Simulation summary

DD-PBE0 on HSE06 geometries run on m-zirconium oxide, Sc_Zr-F_O, charge +1, spin 1/2, on the O site with 3 Zr at a mean 2.09 Å, about C1 symmetry, nucleus: O with 3 Zr at 2.04 to 2.22 Å, 2.69 Å from the atom with the most spin finished: isotropic hyperfine parameter a for ¹⁷O = -11.2 MHz, ¹⁷O dipolar hyperfine coupling T (A∥ = a_iso + 2T) = -12.1 MHz, nuclear quadrupole coupling constant of ¹⁷O = -1.69 MHz, Voronoi spin population of the atom = 0.070 electrons
DD-PBE0 on HSE06 geometries run on orthorhombic hafnium dioxide in No. 29, Ta_Hf-Mg_Hf, charge -2, spin 1/2, about C1 symmetry, nucleus: O with 1 Ta at 2.03 Å and 2 Hf at 2.11 to 2.15 Å, 2.03 Å from the atom with the most spin (remark: the electron may be partly the host's own) finished: isotropic hyperfine parameter a for ¹⁷O = 3.52 MHz, ¹⁷O dipolar hyperfine coupling T (A∥ = a_iso + 2T) = -4.37 MHz, nuclear quadrupole coupling constant of ¹⁷O = 2.49 MHz, Voronoi spin population of the atom = 0.045 electrons
r2SCAN on HSE06 geometries run on alpha-aluminium oxide in No. 167, H_i-Hf_Al, charge -1, spin 1/2, about C1 symmetry, nucleus: O with 3 Al at 1.81 to 1.91 Å and 1 Hf at 2.09 Å, 2.09 Å from the atom with the most spin (remark: in a test radical the isotropic part was over 25% off the all-electron value) finished: isotropic hyperfine parameter a for ¹⁷O = -4.10 MHz, ¹⁷O dipolar hyperfine coupling T (A∥ = a_iso + 2T) = -5.23 MHz
HSE06 run on HfZrO4 in Pc, C on O's site next to Sc on Hf's site, polar orthorhombic phase, Hf and Zr in alternate (001) planes, charge 0, spin 1/2, on the O site with 2 Hf and 1 Zr at a mean 2.11 Å, about C1 symmetry, nucleus: O with 1 C at 1.39 Å, 1 Sc at 2.05 Å and 1 Zr at 2.12 Å, 1.39 Å from the atom with the most spin (remark: this charge is never the stable one) finished: isotropic hyperfine parameter a for ¹⁷O = -16.9 MHz, ¹⁷O dipolar hyperfine coupling T (A∥ = a_iso + 2T) = -25.6 MHz, nuclear quadrupole coupling constant of ¹⁷O = -6.89 MHz, η = 0.16, Voronoi spin population of the atom = 0.148 electrons, atomic s spin population ρs (PAW sphere) = 0.003 electrons